{"compound": "an O vacancy with added N near the interface of amorphous SiO2 on amorphous InGaZnO4", "system": "6.3 Å into the amorphous InGaZnO4 from interface 2", "method": "r2SCAN meta-GGA", "remark": "one site in one model; the glass itself may hold the carrier; includes a wider rearrangement of the stack; an unsure charge correction; the same calculation in HSE06 missed its lab check", "(+3/+2) charge transition level above the a-InGaZnO4 VBM [eV]": 1.26}